Calculations on a nanosheet of CaSn₂O₃ in Pnma, #62 (1L) with HSE06+D3 yield a calculated minimum vertical band gap of 2.938 eV.

Calculations on ZnSiO₃ in R3m, #160 with r2SCAN yield a calculated minimum vertical band gap of 3.168 eV.